Computed values

We ran DD-r2SCAN on a nearest-neighbor As_{Si}–H_{i} pair in 4H-silicon carbide (at the k site of the Si sublattice, magnetization 0 μB (charge state +2) and 1 μB (charge state +1), metastable geometry in charge state +2) (remark: one charge is never the lowest (negative U); the pair isn't bound at some charges; one vibration describes it poorly; from an extrapolated curve; such barriers missed their lab check, and real ones can be far lower) and found that its activation barrier for capture of an electron at charge +2, Marcus model is 0.00 eV and its hole capture barrier from Marcus theory (initial charge state +1) is 0.01 eV.
We ran HISS on a nearest-neighbor Mg_{In}–V_{In} pair in c-indium sesquioxide (6-fold O-coordinated In site (mean distance 2.18 Å) and 6-fold O-coordinated In site (mean distance 2.19 Å), total magnetic moment 3 μB for q = +1 and 2 μB for q = 0) (remark: the same atoms are lower as another defect; such barriers missed their lab check, and real ones can be far lower) and found that its activation barrier for capture of an electron at charge +1, Marcus model is 0.24 eV.
When a nearest-neighbor Mg_{Si}–Ti_{Si} pair in beta-silicon nitride (total magnetic moment 0 μB for q = 0 and 1 μB for q = -1, metastable configuration at q = -1) is calculated with HSE06 hybrid DFT (remark: other motions may carry the capture; the carrier moves to other atoms on the way, and a lower barrier may exist; one vibration describes it poorly; from an extrapolated curve; such barriers missed their lab check, and real ones can be far lower), the activation barrier for capture of an electron at charge 0, Marcus model is 0.53 eV.
When the V_{N} defect in h-boron nitride (space group P6_3/mmc, No. 194) (total spin moment of 0 μB in the +1 charge state and 1 μB in the 0 charge state) is calculated with HISS (remark: such barriers missed their lab check, and real ones can be far lower), the hole capture barrier from Marcus theory (initial charge state 0) is 2.45 eV.
When Pd on Zr's site in monoclinic ZrO2 (space group P21/c) (net spin 1 μB at charge -1 and 0 μB at charge -2, in a metastable form at charge -1) is calculated with HISS (remark: the carrier changes its orbital on the way; such barriers missed their lab check, and real ones can be far lower), the activation barrier for capture of an electron at charge -1, Marcus model is 1.32 eV.
When a nearest-neighbor Ga_{Si}–Zr_{Si} pair in low quartz (silicon dioxide) (total spin moment of 1 μB in the 0 charge state and 0 μB in the -1 charge state) is calculated with DD-r2SCAN (remark: the pair isn't bound at some charges; such barriers missed their lab check, and real ones can be far lower), the hole capture barrier from Marcus theory (initial charge state -1) is 0.45 eV.
We ran DD-r2SCAN on a nearest-neighbor V_{O}–V_{O} pair in monoclinic hafnium dioxide (3-fold Hf-coordinated O site (mean distance 2.08 Å) and 3-fold Hf-coordinated O site (mean distance 2.08 Å), total magnetic moment 1 μB for q = +3 and 0 μB for q = +2) (remark: the pair isn't bound at some charges; such barriers missed their lab check, and real ones can be far lower) and found that its activation barrier for capture of an electron at charge +3, Marcus model is 0.85 eV.
We ran HSE06 hybrid DFT on the Mg_{Sn} defect in tetragonal rutile stannic oxide (total spin moment of 3 μB in the +1 charge state and 2 μB in the 0 charge state) (remark: the same atoms are lower as another defect; the spin is unsure; the carrier moves to other atoms on the way, and a lower barrier may exist; from an extrapolated curve; such barriers missed their lab check, and real ones can be far lower) and found that its activation barrier for capture of an electron at charge +1, Marcus model is 0.53 eV.
We ran r2SCAN meta-GGA on the Pt_{i} defect in α-aluminium oxide (space group R-3c, No. 167) (total spin moment of 1 μB in the +3 charge state and 0 μB in the +2 charge state) (remark: the same atoms are lower as another defect; a lower electronic state was found; such barriers missed their lab check, and real ones can be far lower) and found that its activation barrier for capture of an electron at charge +3, Marcus model is 2.02 eV, its Eb,p (classical, CC diagram, q = +2 before capture) is 0.06 eV and its hole capture barrier from Marcus theory (initial charge state +2) is 0.04 eV.
We ran DD-r2SCAN on a nearest-neighbor V_{O}–V_{Zr} pair in HZO (HfZrO4) (space group Pc, No. 7) (1Hf+2Zr-coordinated O site (mean 2.11 Å), net spin polarization 0 μB in the 0 charge state and 1 μB in the -1 charge state) (remark: one charge is never the lowest (negative U); the carrier changes its orbital on the way; the host also self-traps holes; from an extrapolated curve; such barriers missed their lab check, and real ones can be far lower) and found that its hole capture barrier from Marcus theory (initial charge state -1) is 0.24 eV.
We ran r2SCAN meta-GGA on the Ge_{Ti} defect in anatase (titania) (total spin moment of 1 μB in the +1 charge state and 0 μB in the 0 charge state) (remark: one charge would lose its carrier to a band; from an extrapolated curve; such barriers missed their lab check, and real ones can be far lower) and found that its activation barrier for capture of an electron at charge +1, Marcus model is 0.96 eV.
We ran HISS on the Sb_{Zn} defect in cubic zinc telluride (ZnTe) (space group F-43m, No. 216) (total spin moment of 0 μB in the +1 charge state and 1 μB in the 0 charge state) (remark: other motions may carry the capture; one vibration describes it poorly; such barriers missed their lab check, and real ones can be far lower) and found that its hole capture barrier from Marcus theory (initial charge state 0) is 0.17 eV.